First-principles data

When Mn on the Co site (site 1 of 2) in Co3NiSi8 [No. 123] (1/12 substitution) is calculated with LDA (remark: doubtful: it includes the strain energy of another functional's geometry), the energy of substitution is 1.45 eV.

When Au on the Hg site in CdHgOSe [No. 29] (1/8 substitution) is calculated with r2SCAN (remark: doubtful: it includes the strain energy of another functional's geometry), the energy of substitution is 1.20 eV.

When In on the Sn site (site 6 of 7) in Sn7Ge2Si5 [No. 44] (1/14 substitution) is calculated with LDA (remark: doubtful: it includes the strain energy of another functional's geometry), the energy of substitution is 0.18 eV.

We ran LDA on a substitutional Sn atom in rhombohedral Bi (1/32 substitution) (remark: doubtful) and found that its energy of substitution is 0.27 eV.

When La on the Y site (site 2 of 2) in Y6As5S [No. 12] (1/18 substitution) is calculated with PBEsol, the energy of substitution is 0.24 eV.

When Nb on the Ti site (next to 8 Al and 4 Ti) in Ti3InAl2 [No. 123] (1/12 substitution) is calculated with HSE06, the energy of substitution is 0.07 eV.

We ran PET-OMat-S (machine-learned potential) on Zn substituting for Mg in MgLaSn2 [I-42m] (1 in 8) and found that its energy of substitution is 0.43 eV.

We ran r2SCAN on Ge on the Al site (next to 3 Mg and 6 Y) in MgYAl [No. 157] (1/9 substitution) and found that its energy of substitution is -1.07 eV.

When Hg on the Cd site in Na2CdSTe [No. 156] (1/9 substitution) is calculated with PBEsol+D3(BJ) (remark: doubtful: it includes the strain energy of another functional's geometry), the energy of substitution is 0.42 eV.

We ran LDA on P on the Si site in SiSb4Te7 [No. 164] (1/4 substitution) (remark: doubtful: it includes the strain energy of another functional's geometry) and found that its energy of substitution is 0.73 eV.

We ran PET-OMat-S (machine-learned potential) on Al on the Ga site in NaIn2GaF6 [No. 225] (1/4 substitution) and found that its energy of substitution is -3.59 eV.

When Te on the Cd site in chalcopyrite CdGeAs2 [No. 122] (1/8 substitution) is calculated with PBEsol, the energy of substitution is 1.69 eV.

We ran SevenNet-l3i5 (machine-learned potential) on Mn on the Mo site in Mo2AsP [No. 187] (1/18 substitution) and found that its energy of substitution is 0.47 eV.

When La on the Ba site in LiBaP [No. 187] (1/8 substitution) is calculated with SevenNet-0 (machine-learned potential), the energy of substitution is -0.44 eV.

We ran PET-OMat-S (machine-learned potential) on Mn on the Ni site (4-fold site) in Y2RuNi3Si4 [No. 115] (1/12 substitution) and found that its energy of substitution is 0.76 eV.

When In substituting for Au in SrMgAu2Ge2 [C2/m] (1 in 8) is calculated with r²SCAN+rVV10+SOC (remark: doubtful: it includes the strain energy of another functional's geometry), the energy of substitution is 0.92 eV.

When Y on the Sn site in NaCl-type SnSe (1/16 substitution) is calculated with rev-vdW-DF2 (remark: doubtful), the energy of substitution is -2.92 eV.

When Cd on the Ga site in MgGa2SiN4 [No. 121] (1/10 substitution) is calculated with MS0 (remark: doubtful: it includes the strain energy of another functional's geometry), the energy of substitution is 3.94 eV.

We ran r²SCAN+D4 on Al on the In site in NaCl-type InP (1/16 substitution) and found that its energy of substitution is -0.34 eV.

We ran r²SCAN+SOC on As on the Te site (next to 3 Hf) in a sheet of Hf3TiTe8 (1/24 substitution) (remark: doubtful: it includes the strain energy of another functional's geometry) and found that its energy of substitution is 0.70 eV.

When Cd on the Sn site in RhSn2 [No. 140] (1/16 substitution) is calculated with MACE-MPA-0 (machine-learned potential), the energy of substitution is 0.32 eV.

When Ni on the Pd site in PdAu2Zn5 [No. 12] (1/4 substitution) is calculated with HSE06, the energy of substitution is 1.14 eV.

We ran r2SCAN on Se on the Cl site (site 2 of 2) in Ag4Cl3Br [No. 121] (1/12 substitution) and found that its energy of substitution is 1.67 eV.

When Cl on the C site in Nb2CN [No. 187] (1/8 substitution) is calculated with HSE06, the energy of substitution is 2.95 eV.

When S on the C site (next to 6 V) in NbVC [No. 156] (1/12 substitution) is calculated with rev-vdW-DF2 (remark: doubtful: it includes the strain energy of another functional's geometry), the energy of substitution is -0.13 eV.

We ran LDA on Se on the Te site in Y4C2Te [No. 11] (1/4 substitution) (remark: doubtful: it includes the strain energy of another functional's geometry) and found that its energy of substitution is -0.79 eV.

We ran r2SCAN on Mo on the Zr site in CaZr2Pd9 [No. 123] (1/4 substitution) and found that its energy of substitution is 3.44 eV.

When P on the S site (site 1 of 7) in Mo2V2S7Se [No. 1] (1/14 substitution) is calculated with HSE06+D3(BJ), the energy of substitution is 1.82 eV.

When Mn on the Ni site in LaSc2Ni [No. 123] (1/8 substitution) is calculated with HSE06, the energy of substitution is 2.61 eV.

We ran PBEsol on Ta on the Sn site in CoSn2 [No. 140] (1/16 substitution) and found that its energy of substitution is 0.48 eV.

When Ni on the Si site in SiTe [No. 166] (1/14 substitution) is calculated with HSE06 (remark: doubtful: it includes the strain energy of another functional's geometry), the energy of substitution is 0.09 eV.

We ran PET-MAD-S 1.6 (machine-learned potential) on Sn on the In site in La2Ag4InGa3 [No. 115] (1/4 substitution) and found that its energy of substitution is -0.08 eV.